First-principles data

PBEsol run on GeSi3O8 (C2), (100) biaxial strain, ε_∥ = -2.4%, ε_⊥ = 0 finished: computed energy band gap = 4.76 eV
r2SCAN run on LuNbO4 (P-4m2) (remark: doubtful) finished: m_e* = 0.67 m0
LDA run on antarcticite (CaH12O6Cl2) finished: computed smallest valence-to-conduction band gap at the same k-point = 5.380 eV
PW91 run on PbSrHfNbO6 (F-43m), biaxially strained by -1% in the (001) plane finished: D(E) averaged from about 0.2 eV below to about 0.2 eV above E_F = 0.323 states/eV per atom
PBE run on AlGa3O6 (R3), +2% biaxial strain in the (0001) plane, other dimensions held finished: m_e* = 0.24 m0
PBE run on CoSb2Te4, two-dimensional crystal, +0.75% in-plane biaxial strain finished: vacuum work function = 4.15 eV
PET-OMat-S (machine-learned potential) run on HgZnGaBi2 (P2/m) finished: cell volume per atom = 29.4 Å³ per atom
PBEsol run on fcc Cu finished: D(E) averaged from about 0.2 eV below to about 0.2 eV above E_F = 0.298 states/eV per atom, average v_F = 10.93 10⁵ m/s, polycrystalline shear modulus in the Voigt-Reuss-Hill approximation = 58.20 GPa, modulus of elasticity (Hill average) = 156.2 GPa, elastic constant C11 = 203.8 GPa, elastic constant C12 = 144.4 GPa; vs lab value: shear modulus 48.3 GPa (293 K, isotropic aggregate), Young's modulus 129.8 GPa (isotropic), C11 168.4 GPa (fcc), C12 122 GPa (cubic, 298 K)